{"formula": "As1 Ba1 Cu1", "sg": "P2_13, #198", "case": "(001)-oriented surface, t_film = 16.5 Å", "xc": "DFT-PBEsol", "electron affinity [eV]": 2.19}
{"formula": "Al1 Cl6 Co1", "case": "two-dimensional (2D) nanosheet", "xc": "DFT-PBEsol", "electron affinity [eV]": 5.37}
{"formula": "Ag1 P1 S1", "sg": "Pnma, #62", "case": "(100)-oriented surface, t_film = 11.8 Å", "xc": "DFT-r2SCAN", "electron affinity [eV]": 4.42}
{"formula": "triclinic CuWO4", "case": "(110)-oriented surface, t_film = 3.4 Å", "xc": "DFT-r2SCAN", "remark": "not the ground state", "electron affinity [eV]": 6.12}
{"formula": "PtTeSe4", "case": "neutral Se vacancy (next to 2 Pt and 1 Te) in a sheet, 36-atom cell", "xc": "DFT-PBEsol", "electron affinity [eV]": 4.78}
{"formula": "Ca1 P1 S3", "sg": "R-3, #148", "case": "two-dimensional (2D) nanosheet, 3 ML", "xc": "DFT (LDA)", "electron affinity [eV]": 4.34}
{"formula": "Hf1 La2 Mg1 O6", "case": "(11-20)-oriented slab, ≈11 Å thick, O → S substitution at the outermost O sites", "xc": "DFT-HSE06", "electron affinity [eV]": 3.48}
{"formula": "Pb6STe5", "sg": "P-3m1", "case": "(10-10) surface, 11.7 Å film", "xc": "HISS+SOC", "electron affinity [eV]": 4.39}
{"formula": "Al1 As2 B2 P1", "sg": "Imm2, #44", "case": "(100)-oriented surface, t_film = 8.8 Å", "xc": "WC", "electron affinity [eV]": 4.76}
{"formula": "Mo1 S1 Te1", "case": "Sb_Mo (8-fold site) in a sheet, on 1 of 12 sublattice sites", "xc": "r2SCAN+rVV10", "electron affinity [eV]": 4.96}
{"formula": "Pt4 S3 Se3 Te2", "sg": "Cm, #8", "case": "two-dimensional (2D) nanosheet, layer count 1", "xc": "r2SCAN+SOC", "remark": "doubtful", "electron affinity [eV]": 5.14}
{"formula": "PbSnSTe", "sg": "P21/m", "case": "(010) surface, 8.6 Å film", "xc": "LAK", "electron affinity [eV]": 3.33}